Computed values

amorphous InGaZnO4, O atom (bonded to 3 In and 1 Ga at 1.90 to 2.28 Å), defect-free, quenched sample 2; HSE06 on r²SCAN geometries (remark: such values missed their lab check; a learned potential made the glass); quadrupole coupling C_Q of ¹⁷O: 3.15 MHz
amorphous In-Ga oxide (In:Ga = 2:1), O atom (neighbours Ga at 1.89 Å (which has 4 O), In at 2.07 Å (4 O), In at 2.13 Å (5 O); 2.08 Å from the defect) at an O vacancy holding one H (charge +1; as H on metal; the missing O was bonded to 3 In and 1 Ga; nearest metals In at 2.1 Å, Ga at 2.1 Å, In at 2.4 Å, In at 2.6 Å and In at 3.3 Å); HSE06 on r²SCAN geometries (remark: such values missed their lab check; a learned potential made the glass); quadrupole coupling C_Q of ¹⁷O: 5.36 MHz; field-gradient asymmetry η: 0.77
amorphous oxide with a metal composition of In:Ga:Zn = 1:1:4, O atom (bonded to 2 Ga and 1 Zn; 2.85 Å from the defect) at interstitial H (charge -1; as a hydroxyl; nearest metals Zn at 2.4 Å, Zn at 2.6 Å, Zn at 2.6 Å, Ga at 2.7 Å and In at 2.7 Å); r2SCAN meta-GGA (remark: such values missed their lab check; a learned potential made the glass; the structure isn't a minimum in HSE06; it may ionize in a larger cell; metals trap two of the electrons, and in HSE06 such forms are almost never as stable as charge +1); quadrupole coupling C_Q of ¹⁷O: 4.40 MHz; field-gradient asymmetry η: 0.59
amorphous oxide with a metal composition of In:Ga:Zn = 2:1:1, O atom (bonded to 1 In, 1 Ga and 1 Zn; 2.72 Å from the defect) at an O vacancy (charge +2; the missing O was bonded to 3 In and 1 Zn; nearest metals In at 2.1 Å, In at 2.4 Å, Zn at 2.5 Å, In at 2.8 Å and Zn at 3.1 Å); r2SCAN meta-GGA (remark: such values missed their lab check; a learned potential made the glass; includes a lasting rearrangement of the glass); quadrupole coupling C_Q of ¹⁷O: 5.05 MHz; field-gradient asymmetry η: 0.27
amorphous oxide with a metal composition of In:Ga:Zn = 2:2:1, O atom (bonded to 2 In and 2 Zn at 1.97 to 2.19 Å), defect-free, quenched sample 5; LAK on r²SCAN geometries (remark: such values missed their lab check; a learned potential made the glass); quadrupole coupling C_Q of ¹⁷O: -2.93 MHz
amorphous-phase In2O3, O atom (bonded to 4 In; 3.46 Å from the defect) at interstitial H (charge +1; as a hydroxyl; nearest metals In at 2.6 Å, In at 2.6 Å, In at 2.7 Å, In at 3.1 Å and In at 3.3 Å); HSE06 on r²SCAN geometries (remark: such values missed their lab check; a learned potential made the glass; the sign means little, as η is near 1); quadrupole coupling C_Q of ¹⁷O: 1.94 MHz
amorphous oxide with a metal composition of In:Ga:Zn = 1:3:2, O atom (bonded to 2 Ga and 2 Zn at 1.90 to 2.14 Å), defect-free, quenched sample 1; r2SCAN meta-GGA (remark: such values missed their lab check; a learned potential made the glass); quadrupole coupling C_Q of ¹⁷O: -3.04 MHz; field-gradient asymmetry η: 0.89
amorphous ternary oxide containing gallium and zinc in a mole ratio of 1 to 2, O atom (bonded to 1 Ga and 2 Zn; 4.00 Å from the defect) at an O vacancy holding one H (charge +1; as H on metal; the missing O was bonded to 4 Zn; nearest metals Zn at 1.8 Å, Zn at 2.0 Å, Zn at 2.5 Å, Zn at 3.0 Å and Ga at 3.0 Å); r2SCAN meta-GGA (remark: such values missed their lab check; a learned potential made the glass); quadrupole coupling C_Q of ¹⁷O: 5.05 MHz; field-gradient asymmetry η: 0.58
amorphous oxide with a metal composition of In:Ga:Zn = 4:1:1, O atom (bonded to 2 In and 1 Ga; 3.31 Å from the defect) at interstitial H (charge -1; as H on metal; nearest metals In at 1.9 Å, In at 2.1 Å, In at 2.9 Å, In at 3.0 Å and Zn at 3.4 Å); r2SCAN meta-GGA (remark: such values missed their lab check; a learned potential made the glass; usually not the lowest form at this charge); quadrupole coupling C_Q of ¹⁷O: 5.18 MHz; field-gradient asymmetry η: 0.35
amorphous In-Ga-Zn oxide (In:Ga:Zn = 1:4:1), O atom (bonded to 2 Ga and 2 Zn at 1.81 to 2.14 Å), defect-free, quenched sample 1; r2SCAN meta-GGA (remark: such values missed their lab check; a learned potential made the glass); quadrupole coupling C_Q of ¹⁷O: 2.18 MHz; field-gradient asymmetry η: 0.41
amorphous ternary oxide containing indium and zinc in a mole ratio of 1 to 2, O atom (bonded to 1 In and 3 Zn; 3.92 Å from the defect) at an O vacancy (charge 0; the missing O was bonded to 2 In and 2 Zn; nearest metals In at 1.5 Å, Zn at 1.9 Å, In at 2.6 Å, Zn at 3.0 Å and Zn at 3.0 Å); HSE06 on r²SCAN geometries (remark: such values missed their lab check; a learned potential made the glass); quadrupole coupling C_Q of ¹⁷O: -2.85 MHz
amorphous oxide with a metal composition of In:Ga:Zn = 4:2:3, O atom (bonded to 2 In, 1 Ga and 1 Zn at 1.89 to 2.32 Å), defect-free, quenched sample 3; HSE06 on r²SCAN geometries (remark: such values missed their lab check; a learned potential made the glass; the sign means little, as η is near 1); quadrupole coupling C_Q of ¹⁷O: -2.32 MHz
amorphous In-Ga-Zn oxide (In:Ga:Zn = 1:1:2), O atom (bonded to 4 Zn; 3.57 Å from the defect) at an O vacancy holding one H (charge -1; as H on metal; the missing O was bonded to 1 In, 1 Ga and 2 Zn; nearest metals In at 1.7 Å, In at 2.1 Å, Zn at 2.2 Å, Ga at 2.7 Å and Zn at 3.2 Å); r2SCAN meta-GGA (remark: such values missed their lab check; a learned potential made the glass; metals trap two of the electrons, and in HSE06 such forms are almost never as stable as charge +1; includes a lasting rearrangement of the glass); quadrupole coupling C_Q of ¹⁷O: 5.44 MHz; field-gradient asymmetry η: 0.32
amorphous ternary oxide containing indium and gallium in a mole ratio of 1 to 1, O atom (bonded to 2 In and 1 Ga at 1.90 to 2.06 Å), defect-free, quenched sample 2; r2SCAN meta-GGA (remark: such values missed their lab check; a learned potential made the glass); quadrupole coupling C_Q of ¹⁷O: 5.77 MHz; field-gradient asymmetry η: 0.42
amorphous oxide with a metal composition of In:Ga:Zn = 3:1:1, O atom (bonded to 2 In, 1 Ga and 1 Zn at 1.97 to 2.27 Å), defect-free, quenched sample 1; r2SCAN meta-GGA (remark: such values missed their lab check; a learned potential made the glass); quadrupole coupling C_Q of ¹⁷O: 1.09 MHz; field-gradient asymmetry η: 0.48
amorphous oxide with a metal composition of In:Ga:Zn = 2:1:3, O atom (bonded to 2 In and 2 Zn; 3.90 Å from the defect) at interstitial H (charge -1; as H on metal; nearest metals In at 1.8 Å, In at 2.5 Å, In at 2.9 Å, In at 3.2 Å and Zn at 3.3 Å); LAK on r²SCAN geometries (remark: such values missed their lab check; a learned potential made the glass; usually not the lowest form at this charge; the sign means little, as η is near 1); quadrupole coupling C_Q of ¹⁷O: 2.43 MHz
amorphous ternary oxide containing indium and zinc in a mole ratio of 5 to 1, O atom (bonded to 4 In; to 3 In without the defect; 2.20 Å from the defect) at an O vacancy holding one H (charge +1; as H on metal; the missing O was bonded to 4 In; nearest metals In at 2.2 Å, In at 2.3 Å, In at 2.5 Å, In at 2.7 Å and Zn at 2.9 Å); r2SCAN meta-GGA (remark: such values missed their lab check; a learned potential made the glass; the sign means little, as η is near 1); quadrupole coupling C_Q of ¹⁷O: -0.66 MHz; field-gradient asymmetry η: 0.94
amorphous ternary oxide containing indium and zinc in a mole ratio of 1 to 1, O atom (bonded to 3 In and 1 Zn at 1.93 to 2.48 Å), defect-free, quenched sample 1; HSE06 on r²SCAN geometries (remark: such values missed their lab check; a learned potential made the glass); quadrupole coupling C_Q of ¹⁷O: -2.28 MHz
amorphous In-Zn oxide (In:Zn = 1:3), O atom (bonded to 2 In and 2 Zn; 2.67 Å from the defect) at interstitial H (charge -1; as H on metal; nearest metals Zn at 1.6 Å, Zn at 1.9 Å, In at 2.7 Å, Zn at 2.9 Å and Zn at 2.9 Å); HSE06 on r²SCAN geometries (remark: such values missed their lab check; a learned potential made the glass; usually not the lowest form at this charge; includes a lasting rearrangement of the glass); quadrupole coupling C_Q of ¹⁷O: -2.25 MHz
amorphous oxide with a metal composition of In:Ga:Zn = 1:3:6, O atom (bonded to 1 Ga and 2 Zn; 2.18 Å from the defect) at interstitial H (charge -1; as a hydroxyl; nearest metals Zn at 2.4 Å, Zn at 2.4 Å, In at 2.6 Å, Zn at 2.7 Å and Zn at 2.7 Å); r2SCAN meta-GGA (remark: such values missed their lab check; a learned potential made the glass; metals trap two of the electrons, and in HSE06 such forms are almost never as stable as charge +1); quadrupole coupling C_Q of ¹⁷O: 3.99 MHz; field-gradient asymmetry η: 0.51
amorphous ternary oxide containing indium and gallium in a mole ratio of 1 to 2, O atom (bonded to 2 In and 1 Ga at 1.82 to 2.15 Å) (the higher in coupling of 2 such), defect-free, quenched sample 2; r²SCAN with semicore states (remark: such values missed their lab check; a learned potential made the glass); quadrupole coupling C_Q of ¹⁷O: 4.83 MHz
amorphous oxide with a metal composition of In:Ga:Zn = 5:1:3, O atom (bonded to 4 In; 3.11 Å from the defect) at interstitial H (charge +1; as a hydroxyl; nearest metals Zn at 2.4 Å, In at 2.6 Å, Ga at 2.6 Å, In at 2.8 Å and In at 3.1 Å); LAK on r²SCAN geometries (remark: such values missed their lab check; a learned potential made the glass); quadrupole coupling C_Q of ¹⁷O: -2.72 MHz
amorphous oxide with a metal composition of In:Ga:Zn = 2:3:1, O atom (bonded to 3 In and 1 Ga; 2.96 Å from the defect) at interstitial H (charge -1; as a hydroxyl; nearest metals Ga at 2.5 Å, In at 2.5 Å, Ga at 2.6 Å, Ga at 3.0 Å and Ga at 3.0 Å); r2SCAN meta-GGA (remark: such values missed their lab check; a learned potential made the glass; it may ionize in a larger cell; metals trap two of the electrons, and in HSE06 such forms are almost never as stable as charge +1); quadrupole coupling C_Q of ¹⁷O: 3.22 MHz; field-gradient asymmetry η: 0.60
amorphous oxide with a metal composition of In:Ga:Zn = 5:1:6, O atom (bonded to 2 In and 1 Ga; to 3 In and 1 Ga without the defect; 3.43 Å from the defect) at interstitial H (charge -1; as H on metal; nearest metals In at 1.9 Å, Zn at 1.9 Å, Zn at 2.4 Å, In at 2.5 Å and Ga at 3.2 Å); LAK on r²SCAN geometries (remark: such values missed their lab check; a learned potential made the glass; usually not the lowest form at this charge); quadrupole coupling C_Q of ¹⁷O: -3.51 MHz
amorphous-phase Ga2O3, O atom (bonded to 3 Ga; 2.42 Å from the defect) at an O vacancy holding one H (charge -1; as H on metal; the missing O was bonded to 3 Ga; nearest metals Ga at 1.3 Å, Ga at 1.6 Å, Ga at 2.6 Å, Ga at 3.5 Å and Ga at 3.5 Å); r2SCAN meta-GGA (remark: such values missed their lab check; a learned potential made the glass; metals trap two of the electrons, and in HSE06 such forms are almost never as stable as charge +1); quadrupole coupling C_Q of ¹⁷O: 5.97 MHz; field-gradient asymmetry η: 0.54
amorphous oxide with a metal composition of In:Ga:Zn = 2:1:2, O atom (bonded to 1 In, 1 Ga and 1 Zn; 1.74 Å from the defect) at interstitial H (charge +1; as a hydroxyl; nearest metals Ga at 2.4 Å, In at 2.4 Å, In at 2.7 Å, Zn at 2.8 Å and Zn at 3.0 Å); LAK on r²SCAN geometries (remark: such values missed their lab check; a learned potential made the glass); quadrupole coupling C_Q of ¹⁷O: -4.07 MHz
amorphous In-Ga-Zn oxide (In:Ga:Zn = 10:1:1), O atom (bonded to 4 In; 3.25 Å from the defect) at interstitial H (charge +1; as a hydroxyl; nearest metals In at 2.6 Å, In at 2.6 Å, In at 3.0 Å, In at 3.1 Å and In at 3.2 Å); LAK on r²SCAN geometries (remark: such values missed their lab check; a learned potential made the glass; includes a lasting rearrangement of the glass); quadrupole coupling C_Q of ¹⁷O: 3.16 MHz
amorphous ternary oxide containing gallium and zinc in a mole ratio of 1 to 1, O atom (bonded to 1 Ga and 3 Zn at 1.87 to 2.08 Å), defect-free, quenched sample 1; r²SCAN with semicore states (remark: such values missed their lab check; a learned potential made the glass); quadrupole coupling C_Q of ¹⁷O: 3.03 MHz